Simulation summary

a-InGaZnO$_{4}$ at a low density of 5.24 g/cm³, Ga atom (bonded to 4 O; 3.32 Å from the defect) at an O vacancy holding two H (charge 0; as two H on metals; the missing O was bonded to 2 In and 2 Zn; nearest metals Zn at 2.1 Å, In at 2.2 Å, Zn at 2.6 Å, In at 3.2 Å and Ga at 3.4 Å) by r2SCAN (remark: not checked against measurements; a learned potential made the glass; includes a lasting rearrangement of the glass; with the core hole its sign may differ) → Ga 1s binding energy shift in the initial-state approximation, relative to the Ga mean in the pristine film 0.34 eV, defect-induced initial-state shift in the Ga 1s binding energy of the same atom 0.07 eV